Computed values

Q: What does RPBE give for a germanium dangling bond back-bonded to three germanium atoms near the interface of GeO<sub>2</sub> with Ge(001) (1.5 Å into the Ge from interface 2, total charge 0, reaction: Ge• + H2 → Ge-H + H) (remark: one path at one site in one model; not checked against measurements)?
A: The reaction energy from separated reactants to separated products is 1.79 eV.

Q: What does LAK on r²SCAN geometries give for an O atom (bonded to 3 In; 2.54 Å from the defect) at interstitial H (charge -1; as H on metal; nearest metals Ga at 1.8 Å, In at 2.1 Å, In at 2.4 Å, In at 3.3 Å and Ga at 3.5 Å) in amorphous oxide of In and Ga in the atomic ratio 1:2 (remark: such values missed their lab check; a learned potential made the glass; usually not the lowest form at this charge; includes a lasting rearrangement of the glass)?
A: The quadrupole coupling C_Q of ¹⁷O is 4.94 MHz.

Task: estimate the DFT-r2SCAN result for an O atom (bonded to 3 In and 1 Zn; 3.96 Å from the defect) at interstitial H (charge -1; as a hydroxyl; nearest metals Zn at 2.4 Å, Zn at 2.5 Å, In at 2.7 Å, In at 2.8 Å and In at 3.0 Å) in amorphous oxide of In and Zn in the atomic ratio 2:1 (remark: such values missed their lab check; a learned potential made the glass; metals trap two of the electrons, and in HSE06 such forms are almost never as stable as charge +1; includes a lasting rearrangement of the glass; the sign means little, as η is near 1).
Answer: quadrupole coupling C_Q of ¹⁷O -3.46 MHz and field-gradient asymmetry η 0.95

Task: estimate the PBE0-D3(BJ)//ωB97X-D3(BJ) result for the Fe(CO)<sub>4</sub>⁺ + N<sub>2</sub> + 2e⁻ channel in electron ionization of gas-phase Fe(CO)<sub>4</sub>(N<sub>2</sub>) (remark: the double hybrid and the other functionals disagree; a ground state's spin is unsure).
Answer: thermochemical threshold energy at 0 K 7.77 eV

Task: estimate the r²SCAN+rVV10 result for the band of the symmetric C-H stretch of CH2 bonded to C and N (one mode per cell) at the reacting site after the step (O)2Hf(NEtMe)2* + H2O → (O)2Hf(NEtMe)(OH)* + HNEtMe (earlier: Hf(NEtMe)4 binds at O-H and loses NEtMe as HNEtMe, then the grafted group loses NEtMe as HNEtMe to another O-H) on SiO<sub>2</sub> (amorphous, surface OH: 4.1 nm⁻²) (in-plane cell area of 1.5 nm²) (remark: such values missed their lab check in r2SCAN+rVV10; one small patch, and a learned potential made the glass; the product may have lower forms).
Answer: harmonic wavenumber 2974 cm-1, anharmonic wavenumber (Morse estimate) 2842 cm-1 and harmonic wavenumber with D in place of H 2162 cm-1

Task: estimate the RPBE on rescaled rev-vdW-DF2 geometries result for B diffusion toward the surface at the Si-terminated (011) face of RhSi in the MnP-type structure (b < a < c, B coverage 1.3 nm⁻², from the lowest-energy site at 2.15–4.3 Å depth to that at ≤ 2.15 Å) (remark: not checked against measurements).
Answer: overall barrier (without zero-point energy) 1.07 eV

Task: estimate the transition-state theory on rev-vdW-DF2//r²SCAN+rVV10 result for the etch step *ReO2 + *O → ReO3(g) (the Re is an adatom, and takes O from the terrace) on Re(0001) with a terrace O coverage of 3.8 nm⁻² (surface area of 1.05 nm² per cell) (remark: not checked against measurements; a higher saddle may lie on the way; the products lie above the transition state).
Answer: log10 of the rate constant of crossing the barrier in s⁻¹ (25 °C) -3.7, log10 of the rate constant of crossing the barrier in s⁻¹ (250 °C) 3.6 and log10 of the rate constant of crossing the barrier in s⁻¹ (600 °C) 7.4

Task: estimate the LAK with a full core hole on r²SCAN geometries result for an O atom (neighbours Zn at 1.94 Å (which has 4 O), Zn at 1.97 Å (5 O), Zn at 2.10 Å (5 O), In at 2.12 Å (6 O)) in amorphous oxide of In and Zn in the atomic ratio 1:5 (quenched sample no. 2, free of defects, convolved with a 1 eV broadening function, energies calibrated on the observed peak of ZnO) (remark: not checked against measurements; a learned potential made the glass).
Answer: peak cross-section of the O K-edge absorption (1st of 2 peaks) 0.93 Mb and peak cross-section of the O K-edge absorption (2nd of 2 peaks) 1.00 Mb

Task: estimate the HSE06 ΔSCF on r²SCAN geometries result for an O atom (of a hydroxyl; neighbours Ga at 1.86 Å (which has 5 O), In at 2.16 Å (5 O); H at 1.026 Å; 1.03 Å from the defect) at interstitial H (charge +1; as a hydroxyl; nearest metals In at 2.3 Å, Ga at 2.4 Å, Ga at 2.7 Å, In at 3.0 Å and In at 3.2 Å) in amorphous oxide of In and Ga in the atomic ratio 2:1 (remark: a learned potential made the glass; without the cell's charged background, about 0.2 eV higher per unit of positive charge).
Answer: core-level O 1s binding-energy shift (relative to its element's mean in the defect-free film) 1.21 eV

Task: estimate the DFT-HSE06 result for Si on Hf's site near the interface of monoclinic HfO2(001) on amorphous SiO2 (3.9 Å from interface 1 on the m-HfO<sub>2</sub> side, 7-fold O-coordinated site) (remark: one site in one model; a metastable level; this method missed its lab check).
Answer: transition level above valence band of amorphous SiO2 (-1/-2) 5.42 eV and transition level below conduction band of amorphous SiO2 (-1/-2) 2.06 eV

Task: estimate the DD-r²SCAN result for Al substituting for Sn in rutile O<sub>2</sub>Sn (net spin moment: 1 μB for charge 0, 0 μB for charge -1) (remark: such values missed their lab check).
Answer: relaxation energy (charge 0, from the geometry of charge -1) 1.07 eV, Huang Rhys factor (charge 0, from the geometry of charge -1) 29, effective phonon energy (charge 0, along the 0/-1 configuration coordinate) 31 meV, relaxation energy (charge -1, from the geometry of charge 0) 1.39 eV, Huang Rhys factor (charge -1, from the geometry of charge 0) 35 and effective phonon energy (charge -1, along the 0/-1 configuration coordinate) 35 meV

Q: What does DFT-r2SCAN give for Re diffusing by the vacancy mechanism in AlOs (Pm-3m) (replacing aluminum, with an aluminum-site vacancy as its partner) (remark: not checked against measurements; in the lowest pair an atom of Os has filled the Al vacancy and left its own site empty)?
A: The solute-vacancy binding energy (positive if they attract) is 0.25 eV.

Q: What does RPBE give for a single Pt adatom at a B step (with a triangular microfacet) of Ag(111) (remark: the same calculation in r2SCAN+rVV10 missed its lab check on metal adatoms; the adatom is metastable, as it's lower once it enters or rearranges the surface)?
A: The adsorption energy at the step's foot, from the free atom (negative if bound) is -3.970 eV.

Q: What does HSE06+D3(BJ) give for a V_S–F pair near the amorphous HfO<sub>2</sub>/1L MoS<sub>2</sub> heterointerface (at a depth of 1.5 Å in single-layer MoS<sub>2</sub> from interface 1) (remark: one site in one model; not checked against measurements)?
A: The binding energy (positive if bound) relative to interstitial F 0.3 Å into the monolayer MoS2 (Fermi level at the VBM of monolayer MoS2) is 2.72 eV, the binding energy (positive if bound) relative to interstitial F 0.3 Å into the monolayer MoS2 (Fermi level at mid-gap of monolayer MoS2) is 0.79 eV and the binding energy (positive if bound) relative to interstitial F 0.3 Å into the monolayer MoS2 (Fermi level at the CBM of monolayer MoS2) is -1.21 eV.

Q: What does r²SCAN molecular dynamics give for the Ga recoil in GaP (F-43m) (individual trajectory, 144-atom cell, T = 0 K, struck atom bound to 4 P atoms and given 9.95 eV of kinetic energy, directed about 3° from [-1-1-1] and 68° from the direction of a bonding partner, P atom 4.0 Å forward along the recoil axis at a lateral offset of 2.1 Å)?
A: The potential energy over the perfect crystal's (at 5.15 fs) is 0.30 eV, the potential energy over the perfect crystal's (at 9.52 fs) is 0.78 eV, the potential energy over the perfect crystal's (at 11.76 fs) is 1.04 eV, the potential energy over the perfect crystal's (at 18.68 fs) is 1.80 eV, the potential energy over the perfect crystal's (at 25.96 fs) is 2.60 eV and the potential energy over the perfect crystal's (at 39.29 fs) is 4.23 eV.

Task: estimate the r²SCAN+rVV10//rev-vdW-DF2 result for the reaction Hf(CH3NCH2)(N(CH3)2)2(Cp)* → Hf(N(CH3)2)2(Cp)* + CH3NCH2* on Hf/N-terminated HfN(100) (remark: this method puts whole depositions too far uphill).
Answer: reaction energy (each species adsorbed separately) -0.01 eV

Q: What does DFT-r2SCAN give for GaSb (F-43m) with S on 1.56% of the Sb sites (2.7×10²⁰ cm⁻³) (periodic array of neutral dopants, at the undoped r2SCAN+rVV10 lattice, no spin-orbit coupling) (remark: the same calculation in HSE06 missed its lab check)?
A: The rise of the absorption edge (undoped host with as many electrons in rigid bands) is 0.456 eV, the optical effective mass (undoped host with as many electrons in rigid bands) is 0.153 m_e and the unscreened plasma energy (undoped host with as many electrons in rigid bands) is 1.58 eV.

Task: estimate the DFT-r2SCAN result for Co impurity in Si<sub>2</sub>Zr (Cmcm) (rich limits from the elemental reference phases or the onset of spontaneous vacancy formation, neglecting secondary compound phases) (remark: not checked against measurements).
Answer: equilibrium activation energy of diffusion as an interstitial, from its most stable site (Zr-rich) 3.78 eV and equilibrium activation energy of diffusion as an interstitial, from its most stable site (Si-rich) 3.78 eV

Task: estimate the transition-state theory on RPBE with PBEsol's prefactor result for a Zn monomer at a close-packed step on V(110) (remark: the same calculation in r2SCAN+rVV10 missed its lab check on barriers; the program warned about an electronic state).
Answer: rate per path of hopping along the step's foot (25 °C) 7.2e+09 s⁻¹, rate per path of hopping along the step's foot (100 °C) 2.3e+10 s⁻¹ and rate per path of hopping along the step's foot (250 °C) 8.4e+10 s⁻¹

Task: estimate the LAK on r²SCAN geometries result for the metal atom (of those within 4 Å) whose 1s level changes most at an O vacancy (charge +2) in amorphous oxide of In and Zn in the atomic ratio 1:1 (remark: such values missed their lab check; a learned potential made the glass; some sites include a lasting rearrangement of the glass).
Answer: size of the quadrupole coupling C_Q of ⁶⁷Zn (mean over 17 sites where that is Zn) 40.0 MHz, size of the quadrupole coupling C_Q of ⁶⁷Zn (lowest of 17 sites where that is Zn) 10.3 MHz, size of the quadrupole coupling C_Q of ⁶⁷Zn (highest of 17 sites where that is Zn) 56.0 MHz, scatter (1σ) of the size of the quadrupole coupling C_Q of ⁶⁷Zn (over 17 sites where that is Zn) 15.9 MHz, size of the quadrupole coupling C_Q of ⁶⁷Zn (mean over the 7 sites where it's bonded to 3 O) 54.2 MHz and size of the quadrupole coupling C_Q of ⁶⁷Zn (mean over the 10 sites where it's bonded to 4 O) 30.0 MHz

Task: estimate the PBEsol (partly with r²SCAN force constants) + T-matrix and Boltzmann transport result for S substituting for O in sapphire (Al<sub>2</sub>O<sub>3</sub>) (charge state +4, off-site S (interstitial–vacancy-like), free-carrier scattering neglected, defect concentration 1×10²⁰ cm⁻³, directionally averaged) (remark: the same calculation in r2SCAN missed its lab check on dopants that give free carriers; the defect's scattering is probably a little low).
Answer: lattice thermal conductivity at 200 K 34.2 W/(m K), lattice thermal conductivity at 400 K 17.6 W/(m K) and lattice thermal conductivity at 600 K 12.6 W/(m K)

Q: What does r²SCAN+rVV10 give for the band of the bend of CH bonded to two C and O (mixed with the umbrella of CH3 bonded to C; 2 modes per cell) at the reacting site after the step O-AlMe(OiPr)* + H2O → O-Al(OH)(OiPr)* + CH4 (earlier: AlMe2(OiPr) monomer binds at O-H and loses Me as CH4) on InGaZnO<sub>4</sub> (amorphous, surface OH: 6.9 nm⁻²) (in-plane cell area of 1.2 nm²) (remark: one small patch, and a learned potential made the glass; the product may have lower forms)?
A: The share of the named motion in the band is 52 %.

Task: estimate the ωB97M-V/SMD//B3LYP-D4 result for the aqueous cleavage of the Si-O bond of Si(CH3)(OH)2-OSiH3 (a cluster model of a low-k organosilicate) by water (helped by F⁻) (associative attack at 1 molar etchant, with 3 more water molecules included explicitly) (remark: this method missed its lab check).
Answer: Gibbs energy barrier at 25 °C (largest rise from the reactants or any minimum reached first) 85.8 kJ/mol, log10 of the Eyring rate per bond in s⁻¹ (25 °C, 1 mol/L of etchant) -2.2 and log10 of the second-order Eyring rate constant per bond in L mol⁻¹ s⁻¹ (25 °C, dilute limit) -2.2

Task: estimate the DFT-r2SCAN result for interstitial Si near the interface of SiO2 on Si3N4 (1.8 Å into the amorphous SiO2 from interface 1, bonded to 1 N + 2 O + 1 Si at charge +2, bonded to 2 O + 2 Si at charge 0) (remark: one site in one model; shallow levels aren't counted; includes a wider rearrangement of the stack; the defect moves or rebonds away from this site).
Answer: stable charge with the Fermi level at the VBM of amorphous Si3N4 2 e and stable charge with the Fermi level at the CBM of amorphous Si3N4 0.00 e

Q: What does ωB97M-V/C-PCM//B3LYP-D4 give for the formation of PH3 and AlCl(OH)2(H2O) from HCl and Al(OH)2(PH2)(H2O) in aqueous solution (1 molar in pure water, molecules treated as undissociated, explicit solvent omitted) (remark: checked against only a few measurements)?
A: The Gibbs energy of reaction at 25 °C is -132.0 kJ/mol.

Task: estimate the optB88-vdW//rev-vdW-DF2 result for the reaction MoCp2Cl2* + BH2* → MoCp2Cl* + BH2Cl* on Mo(110) (remark: the same calculation in rev-vdW-DF2 missed its lab check; further bonds break past the saddle).
Answer: activation barrier from the separately adsorbed reactants 1.05 eV

Q: What does r²SCAN with HSE06 band edges give for Co substituting for Al in ordered In<sub>0.5</sub>Al<sub>0.5</sub>P (P-4m2) (remark: this method missed its lab check)?
A: The highest stable charge is 1 e.

Q: What does DFT-r2SCAN give for an In atom (with a share of the trapped electrons; neighbours O at 2.17, 2.31 and 2.47 Å; nearest metal Ga at 2.87 Å; 1.45 Å from the defect) at an O vacancy with one H 2.0 Å away (charge -1; as H on metal; the missing O was bonded to 1 In and 2 Ga; the metals nearest to the vacant site are In at 1.5 Å, Ga at 2.0 Å, Ga at 2.6 Å, Zn at 3.3 Å and Ga at 3.4 Å) in amorphous In-Ga-Zn oxide (In:Ga:Zn = 2:3:1) (remark: a learned potential made the glass; it may ionize in a larger cell; metals trap two of the electrons, and in HSE06 such forms are almost never as stable as charge +1)?
A: The gain of s electrons in the atom's sphere (relative to the same atom without the defect) is 0.35.

Q: What does harmonic transition-state theory on optB88-vdW//rev-vdW-DF2 give for the reaction Rh(Me-amd)(CO)2* → Rh(CO)2* + Me-amd* on Rh(111) precovered with 23.5 B per nm² (1.57 nm² cell, Me-amd: N,N'-dimethylacetamidinate) (remark: the same calculation in rev-vdW-DF2 missed its lab check on clean surfaces' barriers; the surface itself rearranges; an adsorbed state may be short-lived; the layer has a lower arrangement that the search missed; the search may have missed a lower arrangement of the layer; DFT didn't follow the whole path; may be too fast, as any rise to the separated fragments isn't counted)?
A: The log10 of the forward rate constant in s⁻¹ (200 °C) is 8.4, the log10 of the forward rate constant in s⁻¹ (300 °C) is 9.4 and the log10 of the forward rate constant in s⁻¹ (400 °C) is 10.1.

Q: What does optB86b-vdW give for 1L H-MoTe<sub>2</sub> on polar 1L Ga<sub>2</sub>Te<sub>3</sub> (α-In<sub>2</sub>Se<sub>3</sub> type) (2×2 on √3×√3 cells, rotated by 30°, the polar layer strained to fit, the polar layer's dipole towards H-MoTe2, which lies on its fourfold side) (remark: not checked against measurements; rough, as the gap is nearly or fully closed)?
A: The valence band offset (H-MoTe2's edge minus the polar layer's) is -0.634 eV, the valence band edge of H-MoTe2 relative to the vacuum below the polar layer is -5.751 eV, the conduction band offset (H-MoTe2's edge minus the polar layer's) is 0.450 eV and the conduction band edge of H-MoTe2 relative to the vacuum below the polar layer is -4.595 eV.

Task: estimate the r²SCAN+rVV10 result for the band of the Hf-Cl stretch of Cl bonded to Hf (2 modes per cell) at the reacting site after the step O-H* + HfCl4 → O-HfCl3* + HCl on OH-terminated monoclinic ZrO<sub>2</sub>(001) (7.5 bridging OH nm⁻²) (in-plane cell area of 1.1 nm²) (remark: not checked against measurements; the product may have lower forms; less sure, as it couples to atoms that were held).
Answer: infrared intensity (per cell, field normal to the surface) 22 km/mol

Task: estimate the rev-vdW-DF2 result for an ordered monolayer of the sulfonic acid C12H26O3S (R-SO3H → RSO3* + H*, R = dodecyl, H* on a surface anion) on bare tetragonal SrTiO3(001), SrO-ended (molecules packed at 4.95 per nm², 3 to a cell).
Answer: number of gauche bonds in the tails 0 per cell, mean number of bonds to the surface 4 per molecule and mean bond length from the molecule's O to the surface's Sr 2.74 Å